formula  symmetry  theory  result
Rb3CeY2Te6  C2/m  r2SCAN+rVV10  average Bader volume of Rb 29.8 Å^3; average Bader volume of Ce 22.9 Å^3; average Bader volume of Y 16.8 Å^3; average Bader volume of Te 51.2 Å^3
Li2SiAs2  Ibam  r2SCAN  average Bader volume of Li 4.2 Å^3; average Bader volume of Si 13.8 Å^3; average Bader volume of As 39.0 Å^3
SnIr₂Ba₂  C2/c  r2SCAN  average Bader volume of Ba 26.3 Å^3; average Bader volume of Ir 28.0 Å^3; average Bader volume of Sn 26.8 Å^3
ZrSe  P6₃/mmc  r2SCAN  average Bader volume of Zr 15.6 Å^3; average Bader volume of Se 24.3 Å^3
SrLu₂O₄ (strontium lutetium oxide)  Fd3̄m  r2SCAN  average Bader volume of Sr 19.5 Å^3; average Bader volume of Lu 12.2 Å^3; average Bader volume of O 16.8 Å^3
NpO₂F₂ (neptunyl(VI) fluoride)  R3̄m  r2SCAN+rVV10  average Bader volume of Np 14.2 Å^3; average Bader volume of O 17.0 Å^3; average Bader volume of F 12.8 Å^3
BaPdPtAu3  P-6m2  r2SCAN  average Bader volume of Ba 24.2 Å^3; average Bader volume of Pd 17.7 Å^3; average Bader volume of Pt 20.5 Å^3; average Bader volume of Au 21.0 Å^3
NaGeH  P21/m  r2SCAN  average Bader volume of Na 10.2 Å^3; average Bader volume of Ge 32.3 Å^3; average Bader volume of H 10.1 Å^3